- TaSi₂ (tantalum disilicide) (space group P6₂22), interstitial gold (Auᵢ) diffusion: DFT-r2SCAN magnetic moment of Au (at the transition state) 0.0 μB, relaxation volume (at the transition state) 22.9 Å³, shortest Au-Si distance (at the transition state) 2.53 Å, shortest Au-Ta distance (at the transition state) 2.73 Å
- Ni (space group Fm-3m), solute Au on the (111) surface, unreconstructed, with the A step (close-packed, with a square microfacet), on the vicinal (557) surface with terraces 12.0 Å wide, one Au per 7.3 Å of step, with Au attached to the step as an adatom: DFT-PBEsol magnetic moment of Au 0.0 μB